First-principles data

When a freestanding sheet of Bi3SbS6 is calculated with DFT-PBE, the lattice parameter a is 3.997 Å, the unit cell dimension b is 10.64 Å and the out-of-plane distance between the outermost atoms is 5.400 Å.

We ran DFT-PBE on Al substituting for Ti (Al_Ti) in orthorhombic TiVO4 (Cmmm, orthorhombic) (1 out of 4) and found that its lattice parameter a is 6.434 Å, its unit cell dimension b is 6.546 Å, its c is 2.890 Å, its mean distance between the dopant and its 6 nearest neighbours is 1.920 Å and its lattice volume change on a per-atom basis is -2.275 %.

When tetragonal Ti2CO2 (I-4m2, tetragonal) is calculated with PBE+D3(BJ), the lattice parameter a is 3.274 Å and the c is 11.71 Å.

We ran PBE+D3(BJ) on In4Se3S (Pm) and found that its lattice parameter a is 6.922 Å, its unit cell dimension b is 3.998 Å, its c is 8.565 Å, its ρ_calc is 5.296 g/cc, its average nearest-neighbor distance ⟨dNN⟩ is 2.614 Å and its lattice angle β of the conventional cell is 105.6 degrees.

When tetragonal MgAg6Zn (P4/mmm, tetragonal) is calculated with DFT-r2SCAN, the lattice parameter a is 4.114 Å and the c is 8.011 Å.

When monoclinic AgCu3As4S4 (Pm, monoclinic) is calculated with DFT-PBEsol, the lattice parameter a is 5.494 Å, the unit cell dimension b is 3.794 Å and the c is 11.45 Å.

In the lab, SnO2 (cassiterite, P42/mnm) shows a density of 6.992 g/cm³ (X-ray density). We ran DFT-PBE on pyrite-type SnO2 (Pa-3, cubic) and found that its lattice parameter a is 5.175 Å, its ρ_calc is 7.223 g/cc, its average nearest-neighbor distance ⟨dNN⟩ is 2.113 Å and its minimum interatomic distance is 2.113 Å.

We ran PBE+D3(BJ) on As substituting for S (As_S) (next to 3 Mo) in hexagonal TiMoS4 (P-6m2, hexagonal) (1 out of 16) and found that its lattice parameter a is 3.238 Å, its c is 11.64 Å, its mean distance between the dopant and its 3 nearest neighbours is 2.555 Å and its lattice volume change on a per-atom basis is -0.569 %.

When vanadium substituting for Zn in trigonal Mg2CdZnTe4 (P3m1, trigonal) (1 out of 4) is calculated with DFT-PBEsol, the lattice parameter a is 4.506 Å, the c is 14.71 Å, the mean distance between the dopant and its 4 nearest neighbours is 2.702 Å and the lattice volume change on a per-atom basis is 0.321 %.

When a freestanding sheet of CdSn3O4 is calculated with DFT-PBEsol, the lattice parameter a is 4.203 Å, the unit cell dimension b is 7.215 Å and the out-of-plane distance between the outermost atoms is 2.284 Å.

We ran PBE+D3(BJ) on Sb substituting for Mg (Sb_Mg) in monoclinic H4MgZnO4 (C2/m, monoclinic) (1 out of 4) and found that its lattice parameter a is 10.76 Å, its unit cell dimension b is 3.325 Å, its c is 5.690 Å, its mean distance between the dopant and its 6 nearest neighbours is 2.367 Å and its lattice volume change on a per-atom basis is 7.432 %.

When trigonal ScInAlN3 (P3m1, trigonal) is calculated with DFT-PBE, the lattice parameter a is 3.151 Å and the c is 7.690 Å.